Task: estimate the HSE06 result for YPO2S (P3m1).
Answer: formation energy -1.77 eV per atom